Computed values

Calculations on a Si atom (bonded to 4 O at 1.59 to 1.65 Å; 1.7 Å from the defect's centre; 0.3 Å into the amorphous SiO2 from the interface) at an O vacancy (charge +2; 1.9 Å into the amorphous SiO2 from the interface) in a stack of o-Hf0.5Zr0.5O2(100) on a-SiO2 with PBEsol ΔSCF on HSE06 geometries (remark: atoms' shifts narrowly missed their lab check; one small model of the interface; the alloy is an ordered stand-in; includes a wider rearrangement of the stack; atoms move off their sites; the defect has rebonded away from its first site; the frozen core made Si's shifts 12% too large in test molecules) yield a Si 2p core-level shift relative to the same atom in the defect-free structure of -0.35 eV, an initial-state Si 2p binding energy shift relative to the same atom in the defect-free structure of -0.28 eV and a final-state contribution to the Si 2p core-level shift relative to the same atom without the defect of -0.07 eV. With PBEsol ΔSCF on HSE06 geometries, we obtain for a Si atom (bonded to 1 O at 1.68 Å and 3 Si at 2.34 to 2.35 Å; 2.0 Å from the defect's centre; 0.7 Å into the Si from the interface) at a regular Si-Si bond with added H (charge +1; 0.1 Å into the Si from the interface) in a stack of SiO2/Si(001) (remark: atoms' shifts narrowly missed their lab check; one small model of the interface; the passivant doesn't stay bonded at the defect; the named bond stays whole, and another breaks; the frozen core made Si's shifts 12% too large in test molecules) a Si 2p CLS vs. the average BE inside defect-free Si of 1.27 eV, a Si 2p initial-state shift with respect to the average binding energy in the interior of the silicon without the defect of 0.89 eV and a Si 2p final-state shift, referenced to the mean peak position in the interior of the pristine Si of 0.38 eV. With HSE06 ΔSCF, we obtain for a Si atom (bonded to 1 H at 1.50 Å and 3 O at 1.61 to 1.63 Å; bonded to the added H; 1.1 Å into the amorphous SiO2 from the interface) at interstitial H (charge -1; 0.5 Å into the amorphous SiO2 from the interface) in a stack of m-HfO2(001)/a-SiO2 heterostructure (remark: atoms' shifts narrowly missed their lab check; one small model of the interface; the frozen core made Si's shifts 12% too large in test molecules) a Si 2p binding energy shift relative to the average inside the defect-free amorphous SiO2 of -0.97 eV. With PBEsol ΔSCF on r²SCAN geometries, we obtain for interstitial Pt in 4H-SiC (P63mc) (4H polytype, charge +2, atom: Si with 3 C at 1.80 to 1.99 Å and 1 Pt at 2.19 Å, 2.2 Å from the defect) (remark: such values missed their lab check; the frozen core may make Si's shifts 10 to 20% too large) a Si 2p binding energy shift with respect to the corresponding site in the pristine bulk of 1.07 eV and a Si 2p core-level binding energy shift relative to the average over Si sites in the perfect crystal of 1.05 eV. Calculations on Si on Zr's site next to Sr on Zr's site in monoclinic ZrO2 (P21/c) (charge -2, atom: Si with 4 O at 1.61 to 1.69 Å, part of the defect) with PBEsol ΔSCF on r²SCAN geometries (remark: such values missed their lab check; the frozen core may make Si's shifts 10 to 20% too large) yield a ΔEB(Si 2p) relative to Si_Zr (q = 0) of -0.64 eV. Calculations on a Si atom (bonded to 1 O at 1.76 Å and 3 C at 1.81 Å; 0.0 Å from the defect's centre; 0.6 Å into the 4H-SiC from the interface) at a Si dangling bond (backed by three C) (charge +1; 0.6 Å into the 4H-SiC from the interface) in a stack of SiO2 on a 4H-SiC(1-100) substrate with PBEsol ΔSCF on HSE06 geometries (remark: atoms' shifts narrowly missed their lab check; one small model of the interface; the frozen core made Si's shifts 12% too large in test molecules) yield a Si 2p core-level shift relative to the same atom in the defect-free structure of 1.81 eV, an initial-state Si 2p binding energy shift relative to the same atom in the defect-free structure of 1.90 eV and a final-state contribution to the Si 2p core-level shift relative to the same atom without the defect of -0.09 eV. Calculations on a Si atom (bonded to 2 H at 1.48 to 1.49 Å, 1 O at 1.64 Å and 1 Ge at 2.39 Å; bonded to the added H; 0.1 Å into the amorphous SiO2 from the Si0.75Ge0.25/SiO2 interface at the channel's lower face) at interstitial H (charge +1; 1.4 Å into the amorphous SiO2 from the Si0.75Ge0.25/SiO2 interface at the channel's lower face) in a stack of Si0.75Ge0.25(001) channel strained to Si with HfO2/SiO2 as gate dielectric with r²SCAN ΔSCF on HSE06 geometries (remark: atoms' shifts narrowly missed their lab check; one small model of the interface; the alloy is an ordered stand-in; not converged with the cell's size; the frozen core made Si's shifts 12% too large in test molecules) yield a Si 2p core-level shift relative to the same atom in the defect-free structure of 0.24 eV. With PBEsol ΔSCF on HSE06 geometries, we obtain for a Si atom (bonded to 1 F at 1.58 Å and 3 O at 1.60 to 1.61 Å; bonded to the added F; 5.9 Å into the amorphous SiO2 from the interface) at an O dangling bond (backed by one Si) with F in place of the O (charge 0; 5.8 Å into the amorphous SiO2 from the interface) in a stack of SiO2 on the (110) surface of Si0.75Ge0.25 constrained in plane to the silicon lattice (remark: atoms' shifts narrowly missed their lab check; one small model of the interface; the frozen core made Si's shifts 12% too large in test molecules) a Si 2p core-level shift relative to the same atom in the defect-free structure of 0.48 eV, an initial-state Si 2p binding energy shift relative to the same atom in the defect-free structure of 0.39 eV and a final-state contribution to the Si 2p core-level shift relative to the same atom without the defect of 0.09 eV. With PBEsol ΔSCF on HSE06 geometries, we obtain for a Si atom (bonded to 2 O at 1.64 to 1.65 Å, 1 N at 1.70 Å and 1 Si at 2.38 Å; 1.5 Å from the defect's centre; 0.4 Å into the amorphous SiO2 from the interface) at an O vacancy (charge -1; spin moment 1 μB; 0.4 Å into the amorphous SiO2 from the interface) in a stack of SiO2 on Si3N4 (remark: atoms' shifts narrowly missed their lab check; one small model of the interface; the mean of any spin-split line; the carrier is trapped on other atoms nearby; the frozen core made Si's shifts 12% too large in test molecules; includes this model's interface dipole) a Si 2p binding energy shift relative to the average inside the defect-free amorphous Si3N4 of -0.76 eV. With PBEsol ΔSCF on HSE06 geometries, we obtain for a Si atom (bonded to 4 Si at 2.35 to 2.42 Å; 2.3 Å from the defect's centre; 7.8 Å into the Si from the other interface) at a Si vacancy (charge -1; spin moment 1 μB; 9.3 Å into the Si from the interface) in a stack of Si3N4 on Si(001) (remark: atoms' shifts narrowly missed their lab check; one small model of the interface; the mean of any spin-split line; the frozen core made Si's shifts 12% too large in test molecules) a Si 2p core-level shift relative to the same atom in the defect-free structure of -0.37 eV. Calculations on a Si atom (bonded to 4 O at 1.59 to 1.65 Å; 2.5 Å from the defect's centre; 2.6 Å into the amorphous SiO2 from the interface) at interstitial O (charge 0; 1.6 Å into the amorphous SiO2 from the interface) in a stack of amorphous SiO2/amorphous InGaZnO4 heterostructure with PBEsol ΔSCF on HSE06 geometries (remark: atoms' shifts narrowly missed their lab check; one small model of the interface; the frozen core made Si's shifts 12% too large in test molecules) yield a Si 2p core-level shift relative to the same atom in the defect-free structure of -0.30 eV, an initial-state Si 2p binding energy shift relative to the same atom in the defect-free structure of -0.26 eV and a final-state contribution to the Si 2p core-level shift relative to the same atom without the defect of -0.04 eV.